DFT results

## half-Heusler IrMnSb (space group F4̄3m, no. 216), +0.75% biaxial strain in the (111) plane
WC results
total magnetic moment per atom: 1.02 μB per atom
experiment: unstrained IrMnSb (C1_b half-Heusler, F-43m): saturation moment per atom 1.27 μB

## YScAl2O6 (space group R3)
mBJ results
average electron effective mass: 1.89 m_e

## K2AgSbBr6 (space group Fm-3m), at 4 GPa
LDA results
calculated band gap Eg: 0.21 eV

## SrHfSb₂Te₂ (space group P4mm, no. 99), -1.5% biaxial strain in the (100) plane
PBEsol results
volume per atom: 27.2 Å3/atom

## TiAu4 (space group I4/m)
SCAN results
calculated band gap Eg: 0.00 eV

## Ni3Fe (space group Pmmn)
PBE results
total magnetic moment per atom: 1.16 μB per atom
experiment: Ni3Fe (Cu3Au type, Pm-3m): saturation moment per atom 1.2 μB (0 K, ordered state)

## LiNbO3-type ZnTiO3 (space group R3c), +1% uniaxial strain along [1-100]
PBE results
calculated lowest direct bandgap: 2.905 eV
experiment: unstrained ZnTiO3 (R-3): band gap 3.1 eV

## Zr₂Pd₅Zn₅ (space group Cm, no. 8)
PBE results
minimum first-shell coordination distance d_min of Pd: 2.481 Å
longest Pd bond length in the first coordination shell: 3.170 Å

## CsVBr3 (space group P63/mmc), +3% biaxial strain in the (10-10) plane
PBEsol results
remark: not the ground state; without LO-TO splitting
highest phonon wavenumber at q = 0 (without LO–TO splitting): 278 1/cm

## Ba₂TiSnO₆ (space group Fm3̄m, no. 225), at 6 GPa
r2SCAN results
volume per atom: 13.0 Å3/atom

## TaNb3S8 (space group Cmmm)
PBE results
remark: doubtful: it includes the strain energy of another functional's geometry
formation energy: -0.88 eV/atom

## GaBPSb (space group R3m, no. 160)
MACE-MPA-0 (machine-learned potential) results
lowest optical phonon frequency at Γ (imaginary shown as negative): 48.01 1/cm

## B1 SrS
rSCAN results
remark: without LO-TO splitting
highest phonon wavenumber at q = 0 (without LO–TO splitting): 187 1/cm
experiment: zone-centre TO phonon 185 cm⁻¹

## Pb₄Ta₂O₉ (space group P3̄m1, no. 164)
PBE0@PBE results
calculated band gap Eg: 4.13 eV

## Pb3GeO4 (space group Cm)
PBEsol results
calculated band gap Eg: 1.17 eV

## CoAl (space group C2/m, no. 12), -2% biaxial strain in the (010) plane
PET-OMat-S (machine-learned potential) results
volume per atom: 11.8 Å3/atom

## GeSiO4 (space group Cmmm)
r2SCAN results
formation energy: -2.37 eV/atom

## Tl₂SiF₆ (space group Fm3̄m, no. 225)
r2SCAN results
calculated band gap Eg: 5.37 eV

## 2H-PbI2 (space group P-3m1), +3% biaxial strain in the (0001) plane, other dimensions held
rev-vdW-DF2 results
elastic strain energy: 7.644 meV per atom
mean in-plane stress σ∥ (positive = tensile): 0.909 GPa

## high-temperature hexagonal CsCuCl3 (space group P63/mmc)
PBE results
formation energy: -1.15 eV/atom

## PbS (space group F-43m)
GW (G0W0@PBE) results
calculated band gap Eg: 1.14 eV
experiment: PbS (phase not stated): band gap 0.41 eV (bulk value)

## HfWAl (space group P6̄m2, no. 187)
PW91 results
volume per atom: 17.9 Å3/atom

## Mg₃Zn₃Al₄N₈ (space group C2, no. 5)
HSE06@PBE results
calculated band gap Eg: 3.19 eV

## NiWO₄ (space group P2/c, no. 13), -2.4% uniaxial strain along [100]
BLYP results
total magnetic moment per atom: 0.33 μB per atom

## Hf₂ZrNbO₈ (space group R3m, no. 160)
SevenNet-0 (machine-learned potential) results
B0: 235 GPa

## GeSb₂Te₄, nanosheet, +4% uniaxial strain along a shortest lattice vector
rSCAN results
remark: doubtful
E_vac − E_VBM: 4.84 eV

## ordered InSe₀.₇₅S₀.₂₅ (space group Pm3̄m, no. 221), +3% uniaxial strain along [111]
r2SCAN results
remark: without LO-TO splitting
highest phonon wavenumber at q = 0 (without LO–TO splitting): 150 1/cm

## InGa₃TeSe₃ (space group P3m1, no. 156), at 6 GPa
PBE+D3(BJ) results
remark: without LO-TO splitting
highest phonon wavenumber at q = 0 (without LO–TO splitting): 319 1/cm

## ZnGe2O5 (space group P-1)
LAK results
harmonic mean of the directional hole effective masses: 2.698 m_e

## Li₅NiF₈ (space group C2/m, no. 12)
r2SCAN results
maximum atom-resolved spin moment: 2.200 Bohr magnetons

## WSeTe (space group R3m, no. 160)
LDA results
volume per atom: 21.9 Å3/atom

## PbSiP₂ (space group P3m1, no. 156), -1.5% biaxial strain in the (0001) plane
PBE+D3(BJ) results
electronic density of states near the Fermi level (within about 0.2 eV): 0.097 states/eV per atom
elastic strain energy: 4.964 meV per atom
mean in-plane stress σ∥ (positive = tensile): -2.029 GPa